| crystal | system | theory | remark | ionization energy [eV] |
|---|---|---|---|---|
| GaIn₃Se₃S | ultrathin sheet, -1.5% in-plane biaxial strain | DFT (LDA) | doubtful | 6.18 |
| GeBiSbTe4 | sheet, +1% uniaxial strain in its plane, at right angles to a shortest lattice vector | DFT-PBE | - | 5.03 |
| BiSbSeTe₂ | ultrathin sheet, -3% in-plane biaxial strain | r2SCAN+D3(BJ) | doubtful | 5.01 |
| WMoS4 | sheet, +0.75% biaxial strain in its plane | HSEsol | - | 6.32 |
| GeSSe | sheet, +1.6% biaxial strain in its plane | DFT-PBE | doubtful | 5.99 |
| GeSnSe₄ | ultrathin sheet | DFT (LDA) | - | 5.91 |
| W₂Se₃Te | ultrathin sheet | DFT-HSE06 | doubtful | 5.56 |
| ScBiSeTe₂ | ultrathin sheet | DFT-HSE06 | - | 5.68 |